First-principles data

rhombohedral RbBr₃ in R3̄m, #166 | WC | calculated band gap 1.97 eV
rhombohedral Ti₂CoNiSi₂ in R3m, #160, (0001) plane strained biaxially by +3% | HSE06 | calculated band gap 0.00 eV
orthorhombic Ni₃PtAg₅ in Imm2, #44, spin-unpolarized | HSE06 | calculated band gap 0.00 eV
AlB2-type YB2 in P6/mmm | PBEsol+SOC | calculated band gap 0.00 eV [experimental value: band gap = 0 eV (metallic, no gap)]